Simulation summary

[HSE06] heterostructure of SiO2 on 4H-SiC with (11-20) substrate orientation, C atom (bonded to 3 C at 1.51 to 1.53 Å; 0.5 Å from the defect's centre; 6.4 Å into the 4H-SiC from the interface) at a Si vacancy (charge +2; 6.8 Å into the 4H-SiC from the interface) in a stack (remark: one small model of the interface; atoms move off their sites): q_IAO(C) in the ground state = 0.17 e